Calculated properties

r2SCAN predicts that Ti3RhPdIn3 (P-6, #174) has a rigidity modulus of 52.7 GPa, an E of 138 GPa, a negative ratio of transverse to axial strain of 0.31, a calculated density of 8.09 g/cm³, a bulk modulus under hydrostatic loading of 122 GPa and an A^U of 0.27. r2SCAN+rVV10 gives SrSnSe2 (Cm) a calculated density of 5.14 g/cm³. HSE06 gives SrIn2CrF8 (P-1) a computed minimum direct band gap of 3.14 eV. r2SCAN gives Hf2NiSi2 (P4/mbm, #127) a mean net atomic charge of Hf from Bader analysis of 1.43 e, a mean net atomic charge of Ni from Bader analysis of -0.71 e and a mean net atomic charge of Si from Bader analysis of -1.08 e. r2SCAN+rVV10 gives RbAg2ThCl8 (P-1) a splitting between the top valence band and the next same-spin band of 0.07 eV. r2SCAN+rVV10 predicts that NaCuCrTe3 (P21/m, #11) has a mean Bader basin volume V_Bader of Na of 10.2 Å³, a mean Bader basin volume V_Bader of Cu of 14.3 Å³, a mean Bader basin volume V_Bader of Cr of 12.0 Å³ and a mean Bader basin volume V_Bader of Te of 38.0 Å³. HSE06 gives K2Co3O6 (C2) a magnitude of the largest Co magnetic moment within atomic spheres of 1.07 μB. r2SCAN gives Ta4Ge2C (Pbam, #55) a bare intraband plasma frequency ħω_p of 3.49 eV, a lowest bare plasma energy over all polarisations of 3.15 eV, a lowest bulk plasmon energy of 20.94 eV, a solar-weighted absorptance of an optically thick sample of 47 %, a visible transmittance T_vis at a film thickness of 10 nm of 23 % and a hyperbolic bandwidth of 0.00 eV. r2SCAN predicts that BaNiAuGa2 (P4/nmm, #129) has an interband ε2 at 0.5 eV of 50, an interband ε2 at 0.75 eV of 46, an interband ε2 at 1 eV of 36, an interband ε2 at 1.25 eV of 27, an interband ε2 at 1.5 eV of 27 and an interband ε2 at 2 eV of 14. r2SCAN+rVV10 shifted to the HSE06 gap predicts that C6H12N2O5 (C2/c) has a RI at 589 nm (23° from the c axis) of 1.56, a RI at 589 nm (along b) of 1.57 and a refractive index at 589 nm for light polarized at 33° to a of 1.64. r2SCAN predicts that Ca2Au2Al6Si3 (I4mm, #107) has a mean Bader basin volume V_Bader of Ca of 14.1 Å³, a mean Bader basin volume V_Bader of Au of 36.7 Å³, a mean Bader basin volume V_Bader of Al of 8.8 Å³ and a mean Bader basin volume V_Bader of Si of 30.5 Å³. r2SCAN predicts that IrAl6Si2 (P-62m, #189) has a ΔHf of -0.3 eV/atom.